First-principles data

Task: estimate the PBEsol on HSE06 geometries result for Pd on Hf's site in monoclinic HfO2 [P21/c] (charge +2, spin 1, about C1 symmetry, nucleus: Hf with 7 O at 2.02 to 2.28 Å, 4.11 Å from the atom with the most spin).
Answer: Voronoi spin population of the atom -0.008 electrons

Q: What does PBEsol on HSE06 geometries give for C on Si's site next to Sc on Si's site in 4H-SiC [P63mc] (4H polytype, charge 0, spin 1/2, on the hexagonal site of Si and the quasi-cubic site of Si, about Cs symmetry, nucleus: Sc with 4 C at 2.10 to 2.23 Å, part of the defect, 3.0 Å from the atom with the most spin)?
A: The Voronoi spin population of the atom is 0.010 electrons.